P-6m2 MoP(10-11) on R-3m RbPrSe2(10-14) by r2SCAN+rVV10 -> d_min (film–substrate) 2.66 Å, dipole potential step across the interface 1.50 eV
film of NbRu(111) (P4/mmm) on HfGeTe₄(010) (Cmc2₁) by r2SCAN+rVV10 -> d_min (film–substrate) 2.69 Å, dipole potential step across the interface 0.09 eV
Fm-3m HfC(100) on F-43m BeS(100) by r2SCAN+rVV10 -> d_min (film–substrate) 1.76 Å, dipole potential step across the interface -1.18 eV
film of tantalum diboride (10-12) (P6/mmm) on barium hydride bromide (001) (P4/nmm) by r2SCAN+rVV10 -> d_min (film–substrate) 2.80 Å, dipole potential step across the interface 0.22 eV